First-principles data

Task: estimate the r2SCAN+SOC result for GaAgPtPd [No. 139].
Answer: formation energy per atom -0.44 eV/atom